Sc3NbCo8 (space group R3m) by r2SCAN meta-GGA → formation energy per atom -0.2 eV/atom
intermetallic ZrCrMn (space group Imma) by r2SCAN meta-GGA → bare conduction-electron plasma energy Ep 3.38 eV, minimum unscreened plasma energy over polarizations 2.99 eV, lowest plasmon frequency 8.55 eV, solar absorptance of an opaque sample 42 %, light transmittance τv of a 10 nm layer 20 %, energy width ΔE of the hyperbolic window 0.00 eV
intermetallic Mg3Ru2IrSn3 (space group P-62m) by r2SCAN meta-GGA → 400–700 nm absorption cross section per volume of a sphere in water in the small-particle limit 17 μm²/μm³, 700–1350 nm absorption cross section per volume of a sphere in water in the small-particle limit 6.6 μm²/μm³
intermetallic Ag5Au2In (space group Pbam) by r2SCAN meta-GGA → mean Ag Bader volume 16.9 Å^3, mean Au Bader volume 20.6 Å^3, mean In Bader volume 16.9 Å^3
yttrium cobalt platinum oxide Y2CoPtO6 (space group P21/c) by r2SCAN+U → mean Y Bader volume 12.0 Å^3, mean Co Bader volume 8.7 Å^3, mean Pt Bader volume 12.3 Å^3, mean O Bader volume 11.8 Å^3
intermetallic CoIr2 (space group I4/mmm) by r2SCAN meta-GGA → electronic density of states at the Fermi level N(EF) 0.98 per eV per atom
NdTmH2Br4 (space group P-6m2) by r2SCAN+rVV10 shifted to the HSE06 gap (remark: 4f levels left out) → direct optical absorption onset E_onset at 1 μm⁻¹ 4.42 eV, calculated energy difference ΔE (absorption onset minus band gap) 0.08 eV, direct optical absorption onset E_onset at 10 μm⁻¹ 4.93 eV, 589 nm absorption coefficient due to k-conserving transitions 0.00 per μm, ideal solar cell efficiency for a 0.5 μm thick absorber with direct absorption only 0.0 %
intermetallic CePdTl (space group P-62m) by r2SCAN meta-GGA → largest local spin moment inside an integration sphere 0.98 Bohr magnetons
potassium palladium antimonide K2PdSb2 (space group Cmcm) by r2SCAN+rVV10 shifted to the HSE06 gap → RI at 589 nm (along a) 3.11, b-axis refractive index at 589 nm 4.08, index of refraction along c at a wavelength of 589 nm 4.61
intermetallic Sc3Ni4Al2 (space group C2/m) by r2SCAN meta-GGA → minimum nickel–aluminum bond distance d_min 2.39 Å, Ni–Ni nearest-neighbor distance 2.43 Å, minimum scandium–nickel bond distance d_min 2.56 Å
intermetallic MnNiIr2 (space group P4/mmm) by r2SCAN meta-GGA → plasma frequency ωp 6.11 eV, root mean square (RMS) electron velocity on the Fermi surface 5.00 ×10⁵ m/s, ρλ 7.19 ×10⁻¹⁶ Ω m², lowest plasma frequency ωp 5.52 eV, maximum plasma energy ħω_p 6.38 eV, ρ0λ along the best axis 6.69 ×10⁻¹⁶ Ω m²
intermetallic BaMgIn6 (space group P4/mmm) by r2SCAN meta-GGA → formation energy per atom -0.3 eV/atom
intermetallic Hf2TiZn3 (space group P4/mmm) by r2SCAN meta-GGA → zz component of the Hf electric-field-gradient tensor in its principal axis system 0.32 ×10²¹ V/m², EFG asymmetry (Hf) 0.00, Hf quadrupolar coupling constant CQ (absolute value) 26.2 MHz, highest NQR transition frequency for Hf 5.61 MHz, zz component of the Ti electric-field-gradient tensor in its principal axis system -0.32 ×10²¹ V/m², EFG asymmetry (Ti) 0.00
LaScZn2Ga2 (space group P-3m1) by r2SCAN meta-GGA → shear modulus G 59.0 GPa, Young's modulus 142 GPa, transverse contraction ratio 0.20, ρ 6.23 g/cm^3, bulk modulus (K) 77.9 GPa, universal anisotropy 0.20
Sr3Ce2UAs6 (space group C2/m) by r2SCAN+rVV10 → electronic density of states at the Fermi level N(EF) 0.90 per eV per atom
tantalum niobium carbide TaNbC (space group Pnma) by r2SCAN meta-GGA → L* (CIELAB colour) 77, color coordinate a* 1, b* value 2, CIELAB chroma 2